DFT results

DFT-r2SCAN gives an As_{Se} center (site 1 of 5) in monoclinic Hf2Pt3Se5Te5 [Cm, #8] (1 in 10) a density of states within about 0.4 eV of the Fermi level of 0.165 states/eV per atom. DFT-HSE06 gives a neutral Ta-on-Hf antisite (site 2 of 2) in Hf3Ta4C7 [C2/m] (42-atom cell) a density of states within about 0.4 eV of the Fermi level of 0.210 states/eV per atom. DFT-r2SCAN gives a v_{Pd}^{×} center (next to 2 Al, 6 Pd and 4 Sc) in orthorhombic Sc-Pd-Al compound Sc2Pd5Al [Pbam, #55] (32-atom cell) a density of states within about 0.4 eV of the Fermi level of 0.461 states/eV per atom. DFT-r2SCAN gives tetragonal uranium diantimonide [P4/nmm, #129] a density of states within about 0.4 eV of the Fermi level of 0.880 states/eV per atom and a largest spin moment on one atom of 2.119 μB. In experiments on it, the ordered moment is 1.9 μB (ZrSiS type, for U). DFT-r2SCAN gives a v_{Mg}^{×} center in trigonal MgCuSi (magnesium copper silicide) [P31m, #157] (27-atom cell) a density of states within about 0.4 eV of the Fermi level of 0.391 states/eV per atom. HISS gives a Bi_{In}^{×} center (site 2 of 3) in monoclinic In-Sn-Bi compound In5Sn2Bi4 [P2/m, #10] (33-atom cell) a density of states within about 0.4 eV of the Fermi level of 0.420 states/eV per atom. DFT-r2SCAN gives a Pt_{Nb} center in AlB2-type niobium diboride (1 in 8) a density of states within about 0.4 eV of the Fermi level of 0.292 states/eV per atom. DFT-r2SCAN gives a Si_{O} center (next to 1 Al and 2 W) in orthorhombic WAlO4 (tungsten aluminum oxide) [Cmmm, #65] (6.25% Si) (remark: doubtful: the average over energy may be far from the value at the Fermi level itself, and can even change the other way) a density of states within about 0.4 eV of the Fermi level of 0.082 states/eV per atom. DFT-r2SCAN predicts that hexagonal Ti-Fe-Al compound Ti2FeAl3 [P63/mmc, #194] has a density of states within about 0.4 eV of the Fermi level of 0.740 states/eV per atom, a spin polarisation near the Fermi level of -12.37 % and a largest spin moment on one atom of 2.250 μB. DFT-HSE06 gives monoclinic Zr-V-Ni-Al compound Zr13V2Ni12Al3 [Pm, #6] (far pair) a density of states within about 0.4 eV of the Fermi level of 0.532 states/eV per atom, a spin polarisation near the Fermi level of -4.57 %, a net spin moment of the cell of 4.786 μB and a largest spin moment on one atom of 2.726 μB. DFT-HSE06 predicts that a Li_{Al}^{×} center in cubic Li-Pt-Al compound Li2PtAl [F-43m, #216] (64-atom cell) (remark: doubtful) has a density of states within about 0.4 eV of the Fermi level of 0.304 states/eV per atom. HISS predicts that tetragonal Ba2PdAg3Sb4 (barium palladium silver antimonide) [P-4m2, #115] (remark: doubtful) has a density of states within about 0.4 eV of the Fermi level of 0.325 states/eV per atom.